DFT results

| Compound | Space group | Functional | Average Bader charge of Ti [e] | Average Bader charge of Zn [e] | Average Bader charge of Sn [e] |
|---|---|---|---|---|---|
| Ti5ZnSn3 | P63/mcm | r2SCAN | 1.09 | -0.93 | -1.50 |